Simulation summary

HSE06-D3(BJ)//r2SCAN+rVV10 predicts that tricarbonyl(trimethylenemethane)ruthenium adsorbed on a full inhibitor layer of 1,3-dimethylimidazol-2-ylidene (bound by IMe + H* → C5H9N2*; 0.7 per nm²) on methylated amorphous SiO2 (a model of SiOCH), with 2.8 Si-CH3 and 1.4 OH per nm² (1.45 nm² cell) (remark: not checked against measurements; one patch of a glass that a learned potential made; the slab may have a lower form) has a molecular adsorption energy (negative if bound) of -0.58 eV.